At the ωB97X-D3(BJ) level, gaseous AlBr2⁻ (singlet, anion of: aluminium dibromide) shows a zero-point energy of 0.041 eV.